compound  space group  system  method  remark  result
LiYBr4  P2/m  +2% uniaxial strain along [010]  rev-vdW-DF2  -  energy relative to the unstrained cell 1.383 meV/atom; uniaxial stress, positive in tension 0.763 GPa
monoclinic C5FeO5  C2/c  +2% biaxial strain in (001), no Poisson relaxation  r²SCAN+rVV10  -  energy relative to the unstrained cell 0.834 meV/atom; mean in-plane stress, positive in tension 0.408 GPa
L10-ordered PtFe  -  +1.6% biaxial strain in (001), no Poisson relaxation  PET-OMat-S (machine-learned potential)  not the ground state  energy relative to the unstrained cell 7.342 meV/atom; mean in-plane stress, positive in tension 0.483 GPa
rhombohedral lead tin magnesium telluride Pb3SnMgTe5  R3m  -2% [11-20] uniaxial strain  GGA-PBEsol  -  energy relative to the unstrained cell 2.001 meV/atom; uniaxial stress, positive in tension -1.014 GPa
monoclinic Pb6Cd4Se4TeS5  Pm  -3% [100] uniaxial strain  SevenNet-0 (machine-learned potential)  -  energy relative to the unstrained cell 2.840 meV/atom; uniaxial stress, positive in tension -1.117 GPa
BaNb2O6  Pmma  +1.2% biaxial strain in the (001) plane  r²SCAN  -  energy relative to the unstrained cell 3.598 meV/atom; mean in-plane stress, positive in tension 3.631 GPa
Co3PdNi4  C2/m  +1% biaxial strain in the (100) plane  SevenNet-0 (machine-learned potential)  -  energy relative to the unstrained cell 1.213 meV/atom; mean in-plane stress, positive in tension 1.640 GPa
hexagonal uranium cobalt silicide U2Co3Si  P63/mmc  (0001) biaxial strain, ε = +3.6%  r²SCAN  doubtful  energy relative to the unstrained cell 32.55 meV/atom; mean in-plane stress, positive in tension 9.697 GPa
monoclinic zirconium tantalum boride ZrTa5B6  C2/m  (001) biaxial strain, ε = +2%  PET-MAD-S 1.6 (machine-learned potential)  -  energy relative to the unstrained cell 14.94 meV/atom; mean in-plane stress, positive in tension 9.200 GPa
Ba2Nb5O9  P4/mmm  +3% biaxial strain in the (001) plane  PET-OMat-S (machine-learned potential)  -  energy relative to the unstrained cell 25.82 meV/atom; mean in-plane stress, positive in tension 9.278 GPa
monoclinic intermetallic Au2CuSn4  C2/m  (010) biaxial strain, ε = +4.5%  PET-OMat-S (machine-learned potential)  -  energy relative to the unstrained cell 14.23 meV/atom; mean in-plane stress, positive in tension 1.791 GPa
BaSrTi2O6  P4mm  +0.8% biaxial strain in the (001) plane  GGA-PBEsol  -  energy relative to the unstrained cell 1.451 meV/atom; mean in-plane stress, positive in tension 2.588 GPa